First-principles data

| Formula | Symmetry | experimental value | Functional | Result |
|---|---|---|---|---|
| Hg2CmF7 | Aem2, #39 | - | r2SCAN | density 9.41 g/cm³; ΔE vs. competing phases 44 meV/atom; cohesive energy of the solid 3.72 eV per atom |
| Co(OH)3 | R3c, #161 | Co(OH)3 (phase not stated): density = 4.46 g/cm³ | r²SCAN+U+rVV10 | density 4.06 g/cm³; ΔE vs. competing phases 33 meV/atom |
| intermetallic HfBe | Pm-3m, #221 | - | PBE | density 10.23 g/cm³; cohesive energy of the solid 5.15 eV per atom; electronic density of states at the Fermi level N(E_F) 0.25 per eV per atom |
| thorium iridium silicide (ThIrSi) | I41md, #109 | - | PBE | density 11.88 g/cm³; ΔE vs. competing phases -18 meV/atom; cohesive energy of the solid 7.08 eV per atom; electronic density of states at the Fermi level N(E_F) 0.80 per eV per atom |
| Bi2CdSe4 | Fd-3m | - | r²SCAN+rVV10 | density 6.68 g/cm³; ΔE vs. competing phases 45 meV/atom; cohesive energy of the solid 2.94 eV per atom |
| strontium lead titanium oxide (Sr2PbTiO6) | P21/c, #14 | - | r2SCAN | density 6.59 g/cm³; ΔE vs. competing phases 33 meV/atom; cohesive energy of the solid 5.47 eV per atom |
| Au2InAl2 | P-3m1 | - | r2SCAN | density 9.49 g/cm³; ΔE vs. competing phases 96 meV/atom; cohesive energy of the solid 3.59 eV per atom; electronic density of states at the Fermi level N(E_F) 0.30 per eV per atom |
| TiPtGa | P63/mmc | - | r2SCAN | density 11.16 g/cm³; ΔE vs. competing phases 13 meV/atom; cohesive energy of the solid 5.30 eV per atom; electronic density of states at the Fermi level N(E_F) 0.34 per eV per atom |
| Cd2CoFeO6 | P-1 | - | r²SCAN+U | density 6.78 g/cm³; ΔE vs. competing phases 137 meV/atom; electronic density of states at the Fermi level N(E_F) 0.04 per eV per atom |
| Ti2B2Sb | P-6m2, #187 | - | PBE | density 6.16 g/cm³; ΔE vs. competing phases 112 meV/atom; cohesive energy of the solid 5.87 eV per atom; electronic density of states at the Fermi level N(E_F) 0.72 per eV per atom |
| potassium sodium tin antimonide (KNaSnSb2) | I-4m2, #119 | - | r²SCAN+rVV10 | density 4.37 g/cm³; ΔE vs. competing phases 51 meV/atom; cohesive energy of the solid 2.60 eV per atom; electronic density of states at the Fermi level N(E_F) 0.05 per eV per atom |
| cesium chloride (CsCl) | P63/mmc, #194 | CsCl (CsCl type, Pm-3m): density = 3.988 g/cm³; CsCl (Pm-3m): cohesive energy = 3.35 eV per atom (from formation heats) | PBE | density 2.58 g/cm³; ΔE vs. competing phases 37 meV/atom; cohesive energy of the solid 3.05 eV per atom |